Simulation summary

crystal; system; functional; remark; core-level O 1s binding-energy shift (relative to the mean line inside the amorphous HfO2 without the defect) [eV]
all-amorphous HfO2-on-Al2O3 stack; "O atom (bonded to 3 Hf at 2.03 to 2.24 Å; 1.8 Å from the defect's centre; 2.5 Å into the amorphous HfO2 from the interface) at an O vacancy (charge +1; spin moment 1 μB; 4.1 Å into the amorphous HfO2 from the interface) in a stack"; HSE06 ΔSCF; "atoms' shifts narrowly missed their lab check; one small model of the interface; the mean of any spin-split line; includes a wider rearrangement of the stack"; 0.65